Relaxed structures from a DFT study of a Ga vacancy near the interface of pseudomorphic Al0.25Ga0.75N on GaN(0001)

They can include metastable forms and reference structures, such as a clean host or a free molecule. Learned potentials proposed many of the starting structures, and made any amorphous part.

A periodic cell (Al20Ga139N160, charge -1), relaxed in r2SCAN:
319
Lattice="12.7344 0 0 0 11.0283 0 0 0 25.7721" pbc="T T T"
N -0.001 1.831 0.715
N 3.188 1.82 0.68
N 6.367 1.839 0.715
N 9.55 1.841 0.668
N 4.792 4.595 0.722
N 7.96 4.596 0.72
N 11.14 4.598 0.717
N 3.192 7.358 0.718
N 6.368 7.35 0.672
N 9.548 7.355 0.717
N 12.725 7.359 0.674
N 1.592 10.104 0.715
N 4.779 10.103 0.721
N 7.959 10.108 0.716
N 11.134 10.109 0.72
N 1.609 4.592 0.893
Ga 1.596 0.92 1.335
Ga 4.772 0.917 1.339
Ga 7.965 0.923 1.333
Ga 11.139 0.924 1.332
Ga 0.014 3.68 1.309
Ga 3.186 3.667 1.311
Ga 6.37 3.676 1.348
Ga 9.556 3.673 1.333
Ga 1.588 6.427 1.302
Ga 4.777 6.432 1.338
Ga 7.954 6.436 1.339
Ga 11.15 6.435 1.336
Ga 3.182 9.187 1.346
Ga 6.368 9.18 1.339
Ga 9.549 9.19 1.349
Ga 12.732 9.184 1.335
N 1.595 0.917 3.298
N 4.78 0.915 3.299
N 7.962 0.919 3.295
N 11.139 0.918 3.295
N 3.204 3.663 3.306
N 6.374 3.674 3.305
N 9.551 3.673 3.296
N 12.726 3.669 3.301
N 1.591 6.45 3.299
N 4.78 6.434 3.3
N 7.958 6.434 3.299
N 11.143 6.435 3.298
N 3.186 9.192 3.304
N 6.37 9.185 3.299
N 9.549 9.189 3.305
N 12.732 9.191 3.297
Ga 0 1.838 3.922
Ga 3.187 1.835 3.93
Ga 6.369 1.836 3.928
Ga 9.552 1.838 3.929
Ga 1.597 4.595 3.888
Ga 4.779 4.592 3.928
Ga 7.963 4.594 3.928
Ga 11.145 4.594 3.923
Ga 6.368 7.35 3.933
Ga 0.002 7.353 3.928
Ga 3.183 7.352 3.925
Ga 9.552 7.35 3.929
Ga 1.591 10.109 3.927
Ga 4.778 10.107 3.928
Ga 7.959 10.11 3.928
Ga 11.143 10.111 3.927
N 0 1.835 5.886
N 3.185 1.834 5.891
N 6.369 1.837 5.888
N 9.551 1.837 5.888
N 1.594 4.594 5.87
N 4.779 4.595 5.89
N 7.961 4.595 5.888
N 11.142 4.595 5.886
N -0.001 7.352 5.889
N 3.186 7.352 5.888
N 6.369 7.352 5.891
N 9.55 7.352 5.889
N 1.592 10.107 5.888
N 4.777 10.108 5.889
N 7.959 10.109 5.888
N 11.142 10.109 5.887
Ga 1.591 0.917 6.518
Ga 4.776 0.917 6.52
Ga 7.959 0.918 6.52
Ga 11.144 0.919 6.518
Ga 0.005 3.677 6.509
Ga 3.181 3.677 6.51
Ga 6.368 3.675 6.52
Ga 9.553 3.676 6.519
Ga 1.593 6.428 6.51
Ga 4.775 6.432 6.519
Ga 7.96 6.432 6.521
Ga 11.143 6.432 6.518
Ga 0 9.19 6.518
Ga 3.184 9.189 6.519
Ga 6.368 9.19 6.521
Ga 9.551 9.19 6.52
N 1.591 0.918 8.476
N 4.776 0.918 8.477
N 7.959 0.918 8.477
N 11.142 0.918 8.476
N 0 3.675 8.473
N 3.183 3.676 8.472
N 6.367 3.675 8.48
N 9.55 3.675 8.476
N 1.591 6.431 8.471
N 4.775 6.432 8.477
N 7.959 6.432 8.478
N 11.141 6.432 8.476
N -0.001 9.19 8.476
N 3.183 9.189 8.479
N 6.367 9.19 8.478
N 9.55 9.189 8.479
Ga 0 1.837 9.109
Ga 3.183 1.838 9.107
Ga 6.367 1.836 9.112
Ga 9.551 1.837 9.109
Ga 1.593 4.595 9.107
Ga 4.773 4.594 9.109
Ga 7.96 4.595 9.112
Ga 11.142 4.594 9.109
Ga 3.182 7.349 9.109
Ga 9.551 7.35 9.112
Ga 0 7.35 9.106
Ga 6.367 7.351 9.11
Ga 1.59 10.109 9.111
Ga 4.776 10.109 9.112
Ga 7.957 10.109 9.113
Ga 11.143 10.109 9.111
N 3.182 1.837 11.061
N 6.366 1.834 11.069
N 9.549 1.837 11.063
N 12.733 1.835 11.066
N 1.593 4.595 11.065
N 4.772 4.595 11.067
N 7.96 4.595 11.068
N 11.139 4.595 11.066
N 3.182 7.348 11.066
N 9.549 7.349 11.068
N -0.001 7.351 11.061
N 6.366 7.351 11.063
N 1.588 10.11 11.067
N 4.776 10.109 11.069
N 7.955 10.11 11.069
N 11.143 10.11 11.068
Ga 1.592 0.919 11.706
Ga 4.772 0.919 11.707
Ga 7.959 0.919 11.708
Ga 11.14 0.919 11.707
Ga 3.182 3.673 11.705
Ga 6.365 3.675 11.696
Ga 9.55 3.673 11.707
Ga 12.733 3.675 11.694
Ga 1.589 6.433 11.705
Ga 4.775 6.433 11.706
Ga 7.956 6.433 11.707
Ga 11.143 6.433 11.706
Ga 3.182 9.189 11.695
Ga 6.365 9.187 11.708
Ga 9.549 9.189 11.696
Ga 12.733 9.187 11.706
N 6.364 3.675 13.641
N 12.731 3.675 13.64
N 3.181 9.189 13.641
N 9.547 9.19 13.642
N 1.62 0.936 13.664
N 4.742 0.935 13.665
N 7.987 0.936 13.666
N 11.109 0.936 13.665
N 3.181 3.639 13.664
N 9.548 3.639 13.665
N 1.558 6.45 13.663
N 4.804 6.45 13.665
N 7.925 6.45 13.665
N 11.171 6.45 13.664
N 6.364 9.153 13.666
N 12.731 9.153 13.664
Al 3.181 1.837 14.271
Ga 6.364 1.837 14.286
Al 9.548 1.837 14.272
Ga 12.732 1.837 14.284
Ga 1.589 4.594 14.283
Ga 4.773 4.594 14.285
Ga 7.955 4.594 14.285
Ga 11.14 4.594 14.284
Ga 3.181 7.351 14.284
Al 6.364 7.351 14.272
Ga 9.548 7.352 14.284
Al 12.732 7.351 14.27
Ga 1.589 10.108 14.284
Ga 4.772 10.108 14.286
Ga 7.956 10.108 14.287
Ga 11.139 10.108 14.285
N 3.181 1.837 16.161
N 9.546 1.836 16.162
N 6.364 1.873 16.239
N 12.731 1.872 16.236
N 1.558 4.576 16.234
N 4.803 4.576 16.236
N 7.923 4.576 16.238
N 11.17 4.576 16.236
N 3.18 7.387 16.236
N 6.364 7.352 16.163
N 9.546 7.388 16.236
N 12.732 7.352 16.16
N 1.619 10.089 16.235
N 4.741 10.09 16.239
N 7.986 10.091 16.24
N 11.108 10.09 16.237
Ga 1.595 0.92 16.846
Ga 4.765 0.922 16.85
Ga 11.132 0.921 16.848
Ga 3.179 3.667 16.848
Al 6.363 3.675 16.845
Ga 9.546 3.667 16.847
Al 12.732 3.675 16.842
Ga 1.582 6.435 16.848
Ga 4.778 6.435 16.848
Ga 7.949 6.436 16.849
Ga 11.145 6.437 16.844
Al 3.179 9.188 16.844
Al 9.547 9.19 16.844
Ga 12.731 9.182 16.848
Ga 7.961 0.923 16.851
Ga 6.363 9.182 16.85
N 6.362 3.674 18.731
N 12.731 3.675 18.727
N 3.178 9.188 18.73
N 9.545 9.191 18.732
N 1.622 0.934 18.794
N 4.738 0.936 18.801
N 7.987 0.939 18.804
N 11.103 0.937 18.797
N 3.179 3.636 18.797
N 9.544 3.636 18.797
N 1.554 6.45 18.796
N 4.805 6.451 18.796
N 7.921 6.452 18.8
N 11.169 6.455 18.791
N 6.362 9.151 18.802
N 12.73 9.152 18.798
Al 3.177 1.837 19.411
Ga 6.36 1.845 19.417
Al 9.548 1.839 19.413
Ga 12.732 1.842 19.407
Ga 1.583 4.59 19.419
Ga 4.774 4.591 19.416
Ga 7.947 4.59 19.414
Ga 11.143 4.594 19.404
Al 12.729 7.35 19.408
Ga 3.178 7.355 19.414
Al 6.361 7.35 19.411
Ga 9.547 7.359 19.413
Ga 1.593 10.103 19.416
Ga 4.762 10.104 19.416
Ga 7.96 10.106 19.415
Ga 11.133 10.105 19.415
N 3.174 1.833 21.289
N 9.548 1.841 21.298
N -0.001 1.867 21.348
N 11.164 4.585 21.344
N 12.722 7.35 21.284
N 6.363 7.352 21.297
N 6.359 1.876 21.371
N 1.554 4.574 21.366
N 4.803 4.578 21.359
N 7.92 4.575 21.365
N 3.183 7.385 21.357
N 9.542 7.393 21.365
N 1.619 10.083 21.369
N 4.735 10.087 21.367
N 7.986 10.093 21.368
N 11.103 10.091 21.366
Ga 1.594 0.921 21.977
Ga 4.753 0.924 21.981
Ga 7.962 0.928 21.977
Ga 11.139 0.927 21.981
Ga 3.164 3.671 22.012
Al 6.355 3.679 21.98
Ga 9.553 3.675 21.979
Al 12.726 3.677 21.976
Ga 1.575 6.423 22.005
Ga 4.773 6.433 21.976
Ga 7.947 6.436 21.975
Ga 11.147 6.437 21.972
Al 3.175 9.178 21.981
Ga 6.36 9.182 21.976
Al 9.546 9.192 21.976
Ga 12.727 9.172 21.981
N 12.557 3.586 23.797
N 1.622 0.925 23.931
N 4.746 0.913 23.934
N 7.991 0.941 23.933
N 11.094 0.929 23.932
N 3.361 3.523 23.889
N 9.532 3.645 23.931
N 6.384 3.679 23.871
N 4.814 6.453 23.931
N 7.92 6.456 23.93
N 11.161 6.462 23.927
N 1.541 6.647 23.876
N 6.371 9.144 23.931
N 3.191 9.195 23.871
N 9.539 9.19 23.867
N 12.706 9.169 23.934
Ga 6.358 1.845 24.529
Al 9.552 1.847 24.538
Ga 0.012 1.862 24.532
Ga 4.761 4.595 24.542
Ga 7.954 4.6 24.538
Ga 11.167 4.605 24.535
Ga 3.169 7.328 24.536
Al 6.363 7.348 24.543
Ga 9.545 7.358 24.532
Al 12.721 7.355 24.544
Ga 1.587 10.095 24.528
Ga 4.774 10.09 24.539
Ga 7.959 10.109 24.532
Ga 11.124 10.114 24.536
Al 3.177 1.821 24.554

A periodic cell (Al20Ga139N160, charge -1), relaxed in r2SCAN:
319
Lattice="12.7344 0 0 0 11.0283 0 0 0 25.7721" pbc="T T T"
Ga 3.249 3.629 0.373
N 3.222 1.704 0.567
N 4.899 4.61 0.61
N 0.045 1.823 0.735
N 6.405 1.82 0.687
N 9.594 1.819 0.677
N 8.03 4.576 0.719
N 0.089 7.256 0.727
N 3.216 7.312 0.729
N 6.418 7.342 0.663
N 9.606 7.325 0.73
N 1.617 10.059 0.713
N 4.813 10.072 0.712
N 7.998 10.092 0.716
N 11.181 10.069 0.732
N 11.279 4.554 0.771
Ga 1.624 0.883 1.292
Ga 4.804 0.901 1.29
Ga 7.997 0.911 1.321
Ga 11.175 0.894 1.333
Ga 6.409 3.659 1.3
Ga 9.623 3.654 1.337
Ga 4.82 6.418 1.289
Ga 7.994 6.419 1.328
Ga 0.037 9.13 1.341
Ga 3.212 9.162 1.332
Ga 6.402 9.169 1.331
Ga 9.582 9.167 1.35
Ga 11.201 6.399 1.362
Ga 0.092 3.597 1.491
Ga 1.691 6.39 1.47
N 2.044 4.327 1.639
N 2.856 3.862 3.056
N 1.536 0.926 3.264
N 7.926 0.936 3.287
N 11.104 0.927 3.301
N 4.718 0.976 3.253
N 6.285 3.697 3.259
N 9.491 3.682 3.302
N 7.929 6.447 3.292
N 11.117 6.444 3.329
N 4.746 6.482 3.259
N 3.167 9.217 3.296
N 6.343 9.214 3.294
N 9.527 9.197 3.309
N 12.707 9.214 3.306
N 12.629 3.677 3.42
N 1.539 6.518 3.405
Ga 3.088 1.906 3.784
Ga 4.664 4.645 3.778
Ga 9.515 1.848 3.931
Ga 6.325 1.862 3.896
Ga 7.894 4.608 3.909
Ga 6.343 7.373 3.918
Ga 9.52 7.362 3.935
Ga 1.571 10.125 3.921
Ga 7.936 10.126 3.924
Ga 11.114 10.124 3.931
Ga 4.746 10.151 3.906
Ga 12.685 1.83 3.961
Ga 11.052 4.612 3.971
Ga 1.42 4.693 4.036
Ga 3.166 7.396 3.953
Ga 12.677 7.405 3.975
N 3.136 1.9 5.784
N 4.694 4.606 5.781
N 12.694 1.847 5.912
N 6.331 1.858 5.856
N 9.514 1.853 5.891
N 7.905 4.611 5.872
N 11.083 4.617 5.926
N 3.155 7.381 5.904
N 6.329 7.369 5.877
N 9.512 7.368 5.896
N 12.688 7.383 5.928
N 1.566 10.133 5.884
N 4.744 10.142 5.867
N 7.928 10.126 5.884
N 11.109 10.126 5.893
N 1.527 4.63 5.952
Ga 1.57 0.948 6.499
Ga 7.918 0.937 6.512
Ga 11.101 0.93 6.534
Ga 4.726 0.96 6.471
Ga 3.135 3.703 6.507
Ga 6.301 3.699 6.472
Ga 9.492 3.689 6.53
Ga 12.671 3.686 6.549
Ga 4.739 6.438 6.493
Ga 7.92 6.448 6.515
Ga 1.555 6.478 6.549
Ga 11.099 6.455 6.547
Ga 3.16 9.221 6.522
Ga 6.332 9.212 6.509
Ga 9.517 9.206 6.525
Ga 12.704 9.224 6.536
N 4.74 0.94 8.439
N 6.327 3.693 8.443
N 1.575 0.938 8.461
N 7.927 0.932 8.469
N 11.113 0.931 8.487
N 3.156 3.69 8.462
N 9.514 3.687 8.484
N 12.7 3.687 8.499
N 4.75 6.437 8.455
N 7.931 6.444 8.472
N 11.115 6.448 8.498
N 1.568 6.454 8.496
N 3.163 9.207 8.478
N 6.34 9.204 8.466
N 9.525 9.203 8.483
N 12.713 9.211 8.489
Ga 9.52 1.848 9.116
Ga 12.713 1.844 9.117
Ga 3.161 1.854 9.108
Ga 6.334 1.854 9.092
Ga 1.566 4.609 9.114
Ga 4.746 4.607 9.109
Ga 7.921 4.606 9.106
Ga 11.107 4.607 9.126
Ga 3.168 7.365 9.113
Ga 6.339 7.363 9.102
Ga 9.521 7.363 9.121
Ga 12.709 7.371 9.125
Ga 1.573 10.129 9.115
Ga 4.755 10.133 9.102
Ga 7.93 10.123 9.111
Ga 11.118 10.122 9.124
N 3.173 1.845 11.059
N 6.352 1.843 11.053
N 9.537 1.842 11.067
N 12.725 1.837 11.071
N 1.583 4.601 11.069
N 4.76 4.601 11.063
N 7.942 4.6 11.063
N 11.125 4.6 11.078
N 3.176 7.356 11.067
N 6.353 7.358 11.056
N 9.535 7.354 11.075
N 12.723 7.359 11.074
N 1.581 10.119 11.069
N 4.767 10.121 11.06
N 7.943 10.116 11.067
N 11.132 10.115 11.076
Ga 1.585 0.925 11.715
Ga 4.764 0.927 11.709
Ga 7.944 0.925 11.709
Ga 11.13 0.924 11.715
Ga 3.173 3.679 11.713
Ga 6.353 3.679 11.699
Ga 9.534 3.679 11.713
Ga 12.723 3.679 11.702
Ga 1.582 6.439 11.712
Ga 4.767 6.438 11.712
Ga 7.942 6.437 11.71
Ga 11.132 6.439 11.717
Ga 3.176 9.197 11.699
Ga 6.355 9.193 11.708
Ga 9.537 9.195 11.703
Ga 12.726 9.195 11.716
N 0.003 3.672 13.645
N 6.367 3.672 13.644
N 3.187 9.187 13.644
N 9.552 9.188 13.646
N 1.628 0.935 13.67
N 4.747 0.935 13.667
N 7.989 0.935 13.666
N 11.115 0.935 13.67
N 3.187 3.636 13.668
N 9.551 3.638 13.669
N 1.565 6.447 13.668
N 4.809 6.446 13.667
N 7.928 6.447 13.667
N 11.176 6.448 13.671
N 0.004 9.152 13.671
N 6.368 9.15 13.666
Ga 0.006 1.835 14.297
Al 3.188 1.835 14.282
Ga 6.369 1.835 14.297
Al 9.554 1.834 14.277
Ga 1.596 4.59 14.294
Ga 4.778 4.59 14.296
Ga 7.96 4.59 14.294
Ga 11.147 4.59 14.293
Al 0.006 7.348 14.28
Ga 3.188 7.348 14.294
Al 6.37 7.347 14.279
Ga 9.554 7.349 14.291
Ga 1.597 10.107 14.295
Ga 4.779 10.107 14.293
Ga 7.962 10.105 14.291
Ga 11.146 10.105 14.293
N 3.2 1.829 16.171
N 9.569 1.826 16.165
N 0.019 1.862 16.248
N 6.382 1.864 16.25
N 1.58 4.564 16.243
N 4.822 4.564 16.246
N 7.943 4.565 16.245
N 11.193 4.565 16.242
N 0.019 7.34 16.167
N 6.382 7.34 16.169
N 3.201 7.374 16.244
N 9.568 7.377 16.24
N 1.64 10.082 16.245
N 4.76 10.083 16.244
N 8.008 10.08 16.241
N 11.129 10.079 16.242
Ga 1.62 0.912 16.869
Ga 4.781 0.913 16.866
Ga 7.986 0.911 16.855
Ga 11.155 0.91 16.858
Al 0.022 3.665 16.859
Ga 3.2 3.657 16.87
Al 6.382 3.667 16.861
Ga 9.572 3.656 16.856
Ga 1.603 6.42 16.864
Ga 4.798 6.421 16.865
Ga 7.972 6.426 16.855
Ga 11.169 6.425 16.857
Ga 0.018 9.169 16.859
Al 3.2 9.176 16.85
Ga 6.385 9.171 16.853
Al 9.571 9.178 16.852
N 0.038 3.66 18.741
N 6.393 3.663 18.749
N 3.21 9.167 18.732
N 9.584 9.171 18.738
N 1.662 0.919 18.819
N 4.766 0.922 18.819
N 8.028 0.92 18.805
N 11.141 0.917 18.805
N 3.213 3.619 18.818
N 9.587 3.618 18.802
N 1.588 6.425 18.809
N 4.839 6.426 18.815
N 7.962 6.435 18.802
N 11.207 6.434 18.801
N 0.029 9.129 18.806
N 6.399 9.133 18.801
Ga 0.031 1.83 19.426
Ga 6.403 1.824 19.412
Al 9.59 1.821 19.423
Ga 7.995 4.574 19.416
Ga 11.189 4.574 19.429
Al 0.034 7.326 19.428
Ga 3.207 7.335 19.428
Al 6.402 7.33 19.411
Ga 9.59 7.338 19.425
Ga 1.627 10.079 19.425
Ga 4.795 10.078 19.413
Ga 8 10.085 19.417
Ga 11.172 10.086 19.43
Al 3.212 1.831 19.454
Ga 1.622 4.57 19.463
Ga 4.799 4.566 19.457
N 9.604 1.819 21.307
N 0.038 7.317 21.301
N 6.422 7.328 21.291
N 0.042 1.846 21.36
N 3.223 1.833 21.351
N 6.421 1.845 21.357
N 1.609 4.545 21.403
N 4.837 4.542 21.42
N 7.987 4.555 21.361
N 11.227 4.557 21.366
N 3.223 7.361 21.361
N 9.599 7.364 21.376
N 1.662 10.047 21.373
N 4.783 10.052 21.358
N 8.04 10.066 21.368
N 11.154 10.063 21.379
Ga 1.621 0.883 21.969
Ga 4.824 0.885 21.951
Ga 8.024 0.9 21.976
Ga 11.192 0.9 22.001
Al 0.053 3.649 22.048
Al 6.434 3.646 21.954
Ga 9.623 3.651 22.001
Ga 4.82 6.431 21.96
Ga 8.004 6.411 21.977
Ga 11.206 6.404 22.002
Ga 0.039 9.129 22.002
Al 3.222 9.148 21.987
Ga 6.414 9.157 21.969
Al 9.599 9.162 21.984
Ga 3.18 3.665 22.14
Ga 1.622 6.394 22.071
N 6.513 3.634 23.83
N 4.855 0.842 23.892
N 1.655 0.862 23.912
N 8.061 0.91 23.93
N 12.706 3.57 23.853
N 7.984 6.426 23.935
N 1.612 6.538 23.932
N 4.884 6.468 23.906
N 6.44 9.118 23.923
N 3.252 9.168 23.877
N 9.593 9.15 23.876
N 11.149 0.882 23.953
N 9.621 3.618 23.955
N 11.231 6.417 23.96
N 0.015 9.109 23.959
N 3.419 3.501 24.101
Al 3.264 1.666 24.439
Ga 4.972 4.615 24.41
Ga 6.429 1.812 24.499
Al 9.619 1.819 24.538
Ga 0.058 1.854 24.523
Ga 11.294 4.539 24.549
Ga 8.057 4.568 24.529
Ga 3.191 7.294 24.519
Al 6.435 7.335 24.53
Ga 9.619 7.318 24.537
Ga 1.629 10.038 24.518
Ga 4.838 10.043 24.522
Ga 8.02 10.083 24.526
Ga 11.18 10.073 24.538
Al 0.092 7.277 24.562

A periodic cell (Al20Ga139N160, charge +1), relaxed in r2SCAN:
319
Lattice="12.7344 0 0 0 11.0283 0 0 0 25.7721" pbc="T T T"
N 3.184 1.826 0.664
N 6.363 1.838 0.705
N 9.549 1.838 0.672
N 12.729 1.828 0.731
N 4.776 4.587 0.706
N 7.959 4.592 0.713
N 11.132 4.604 0.719
N 6.35 7.346 0.667
N 12.71 7.348 0.668
N 3.172 7.354 0.723
N 9.521 7.367 0.73
N 1.583 10.103 0.719
N 4.763 10.098 0.717
N 7.947 10.113 0.715
N 11.134 10.106 0.71
N 1.576 4.598 0.778
Ga 4.765 0.93 1.345
Ga 7.95 0.927 1.349
Ga 0.039 3.717 1.335
Ga 3.131 3.694 1.294
Ga 1.561 6.371 1.328
Ga 1.631 0.925 1.375
Ga 11.109 0.917 1.377
Ga 6.354 3.673 1.351
Ga 9.542 3.668 1.358
Ga 4.786 6.396 1.369
Ga 7.936 6.428 1.361
Ga 11.119 6.443 1.377
Ga 3.174 9.203 1.389
Ga 6.359 9.178 1.354
Ga 9.53 9.198 1.374
Ga 12.725 9.178 1.361
N 1.589 0.916 3.307
N 4.771 0.914 3.296
N 7.956 0.92 3.297
N 11.132 0.914 3.307
N 3.189 3.664 3.293
N 6.364 3.674 3.3
N 9.543 3.673 3.301
N 12.71 3.663 3.305
N 4.768 6.432 3.304
N 7.946 6.431 3.305
N 11.133 6.435 3.31
N 1.581 6.454 3.3
N 3.178 9.191 3.316
N 6.362 9.184 3.3
N 9.543 9.192 3.312
N 12.725 9.188 3.301
Ga 3.186 1.846 3.944
Ga 6.361 1.838 3.939
Ga 12.728 1.841 3.946
Ga 1.589 4.591 3.9
Ga 4.763 4.582 3.938
Ga 7.95 4.591 3.945
Ga 11.138 4.588 3.947
Ga 3.171 7.346 3.948
Ga 4.775 10.112 3.946
Ga 7.949 10.112 3.946
Ga 9.541 1.839 3.951
Ga 6.357 7.35 3.952
Ga 9.538 7.351 3.95
Ga 12.733 7.35 3.952
Ga 1.582 10.108 3.953
Ga 11.136 10.106 3.953
N 3.18 1.833 5.895
N 6.364 1.836 5.89
N 9.547 1.836 5.896
N 12.73 1.833 5.895
N 1.587 4.594 5.873
N 4.773 4.594 5.892
N 7.955 4.593 5.894
N 11.136 4.595 5.896
N 3.181 7.351 5.896
N 6.363 7.351 5.897
N 9.544 7.351 5.896
N 12.727 7.352 5.899
N 1.586 10.106 5.897
N 4.772 10.107 5.894
N 7.954 10.109 5.894
N 11.138 10.107 5.898
Ga 1.589 0.918 6.533
Ga 4.772 0.918 6.532
Ga 7.954 0.918 6.533
Ga 11.14 0.918 6.535
Ga 0.001 3.677 6.524
Ga 3.175 3.677 6.521
Ga 6.362 3.674 6.532
Ga 9.547 3.676 6.534
Ga 1.587 6.425 6.525
Ga 4.771 6.429 6.532
Ga 7.954 6.43 6.534
Ga 11.137 6.431 6.535
Ga 3.181 9.187 6.534
Ga 6.363 9.189 6.534
Ga 9.545 9.189 6.536
Ga 12.73 9.187 6.538
N 1.59 0.916 8.484
N 4.775 0.917 8.483
N 7.957 0.917 8.483
N 11.141 0.917 8.485
N -0.001 3.674 8.482
N 3.181 3.675 8.478
N 6.366 3.674 8.485
N 9.549 3.674 8.485
N 1.59 6.43 8.48
N 4.774 6.431 8.484
N 7.957 6.431 8.484
N 11.14 6.431 8.485
N 3.182 9.188 8.486
N 6.366 9.188 8.484
N 9.549 9.188 8.488
N 12.732 9.188 8.487
Ga -0.001 1.836 9.119
Ga 3.183 1.837 9.115
Ga 6.366 1.835 9.12
Ga 9.549 1.836 9.119
Ga 1.592 4.593 9.117
Ga 4.772 4.593 9.117
Ga 7.959 4.593 9.12
Ga 11.141 4.593 9.119
Ga -0.001 7.349 9.118
Ga 3.181 7.348 9.118
Ga 6.365 7.35 9.118
Ga 9.549 7.349 9.122
Ga 1.589 10.108 9.121
Ga 4.775 10.108 9.12
Ga 7.956 10.108 9.122
Ga 11.142 10.108 9.123
N 0.001 1.833 11.074
N 3.185 1.835 11.068
N 6.37 1.832 11.074
N 9.552 1.836 11.07
N 1.595 4.594 11.074
N 4.774 4.594 11.073
N 7.963 4.594 11.075
N 11.142 4.594 11.075
N 3.184 7.347 11.073
N 9.552 7.348 11.076
N 0.001 7.35 11.071
N 6.369 7.35 11.069
N 1.59 10.108 11.075
N 4.779 10.107 11.074
N 7.958 10.109 11.076
N 11.146 10.108 11.077
Ga 1.594 0.917 11.707
Ga 4.776 0.917 11.707
Ga 7.963 0.918 11.711
Ga 11.142 0.918 11.711
Ga 0.001 3.674 11.698
Ga 3.185 3.672 11.707
Ga 6.369 3.673 11.695
Ga 9.553 3.672 11.71
Ga 1.591 6.431 11.709
Ga 4.778 6.432 11.706
Ga 7.959 6.432 11.71
Ga 11.145 6.432 11.709
Ga 0.001 9.187 11.71
Ga 3.184 9.188 11.697
Ga 6.369 9.186 11.71
Ga 9.552 9.189 11.701
N 0.003 3.673 13.648
N 6.374 3.673 13.643
N 3.186 9.189 13.646
N 1.625 0.933 13.669
N 4.75 0.932 13.667
N 7.995 0.935 13.672
N 11.115 0.934 13.672
N 3.188 3.636 13.67
N 9.555 3.637 13.671
N 1.564 6.449 13.671
N 7.931 6.449 13.671
N 11.175 6.449 13.671
N 4.81 6.451 13.666
N 0.002 9.153 13.673
N 6.371 9.152 13.671
N 9.554 9.189 13.65
Ga 0.004 1.834 14.279
Al 3.188 1.83 14.262
Ga 6.372 1.835 14.278
Al 9.556 1.835 14.272
Ga 1.596 4.592 14.277
Ga 4.784 4.594 14.271
Ga 7.964 4.592 14.279
Ga 11.146 4.593 14.279
Al 0.002 7.351 14.267
Ga 3.189 7.351 14.276
Al 6.371 7.351 14.268
Ga 9.553 7.352 14.281
Ga 1.595 10.106 14.282
Ga 4.779 10.106 14.28
Ga 7.962 10.108 14.283
Ga 11.146 10.108 14.284
N 3.191 1.823 16.156
N 9.56 1.835 16.172
N 0.006 1.869 16.241
N 6.375 1.87 16.237
N 1.57 4.573 16.241
N 4.823 4.577 16.227
N 7.938 4.574 16.238
N 11.178 4.577 16.241
N 0.001 7.353 16.164
N 3.19 7.387 16.237
N 6.373 7.35 16.164
N 9.553 7.389 16.243
N 1.627 10.087 16.246
N 4.749 10.085 16.24
N 7.994 10.091 16.243
N 11.117 10.092 16.247
Ga 1.603 0.919 16.836
Ga 4.78 0.915 16.834
Ga 7.971 0.922 16.841
Ga 11.144 0.921 16.845
Al 0.003 3.671 16.823
Ga 3.207 3.656 16.805
Al 6.379 3.672 16.83
Ga 9.557 3.667 16.838
Ga 1.591 6.44 16.819
Ga 4.787 6.433 16.831
Ga 7.956 6.433 16.835
Ga 11.149 6.437 16.831
Ga 0.003 9.182 16.84
Al 3.19 9.188 16.836
Ga 6.373 9.181 16.838
Al 9.554 9.193 16.836
N 0.004 3.672 18.723
N 6.386 3.67 18.722
N 3.188 9.185 18.738
N 9.555 9.198 18.732
N 1.627 0.934 18.805
N 4.758 0.925 18.793
N 8.004 0.94 18.803
N 11.124 0.939 18.819
N 3.225 3.613 18.752
N 9.563 3.637 18.805
N 7.926 6.448 18.796
N 1.562 6.455 18.785
N 4.811 6.45 18.795
N 11.172 6.456 18.798
N 0.003 9.148 18.808
N 6.374 9.149 18.8
Ga 1.639 4.57 19.295
Ga 0.013 1.848 19.398
Al 3.202 1.826 19.386
Ga 6.375 1.843 19.4
Al 9.559 1.838 19.405
Ga 4.8 4.582 19.386
Ga 7.961 4.589 19.4
Ga 11.152 4.6 19.379
Al 12.732 7.347 19.384
Ga 3.19 7.352 19.381
Al 6.37 7.351 19.394
Ga 9.541 7.366 19.386
Ga 1.601 10.101 19.399
Ga 4.78 10.102 19.402
Ga 7.964 10.111 19.399
Ga 11.141 10.103 19.403
N 1.658 4.534 21.214
N 3.197 1.806 21.265
N 9.568 1.84 21.302
N 4.843 4.576 21.332
N 12.728 7.331 21.296
N 6.363 7.353 21.287
N 9.525 7.413 21.345
N 0.021 1.918 21.416
N 6.372 1.873 21.362
N 7.952 4.573 21.364
N 11.199 4.597 21.368
N 3.169 7.363 21.384
N 1.623 10.079 21.371
N 4.74 10.071 21.366
N 7.986 10.102 21.361
N 11.122 10.093 21.377
Al 0.097 3.758 21.804
Ga 1.593 6.339 21.808
Ga 4.793 6.411 21.942
Ga 1.626 0.921 21.95
Ga 4.774 0.915 21.968
Ga 7.967 0.931 21.968
Ga 11.152 0.933 21.955
Ga 3.238 3.637 21.991
Al 6.381 3.674 21.971
Ga 9.573 3.671 21.963
Ga 7.943 6.434 21.955
Ga 11.094 6.468 21.955
Ga 0.007 9.166 21.96
Al 3.183 9.174 21.951
Ga 6.369 9.179 21.965
Al 9.538 9.208 21.959
N 0.169 4.702 23.587
N 0.756 5.806 23.641
N 1.647 0.891 23.919
N 4.753 0.904 23.924
N 11.127 0.934 23.927
N 8.007 0.962 23.927
N 3.297 3.545 23.85
N 9.613 3.642 23.925
N 6.404 3.681 23.86
N 4.829 6.428 23.907
N 7.894 6.441 23.913
N 10.985 6.547 23.921
N 0.009 9.084 23.928
N 6.37 9.136 23.929
N 3.182 9.157 23.857
N 9.516 9.227 23.856
Al 3.203 1.872 24.536
Ga 6.363 1.857 24.525
Ga 4.728 4.532 24.524
Ga 7.956 4.588 24.538
Al 6.388 7.339 24.545
Ga 4.809 10.13 24.546
Ga 7.942 10.143 24.54
Ga 11.11 10.058 24.541
Al 9.559 1.851 24.556
Ga 11.062 4.734 24.587
Al 12.53 7.328 24.593
Ga 9.43 7.416 24.558
Ga 1.606 10.037 24.557
Ga 0.037 1.491 24.669
Ga 3.492 7.482 24.66
